First-principles data

compound  symmetry  system  functional  longest P–X distance (X = first-shell neighbor) [Å]  strain component in the direction normal to (001) [%]
Mg3P2O8  Cmce  +1% biaxial strain in the (001) plane  r2SCAN  1.590  -0.666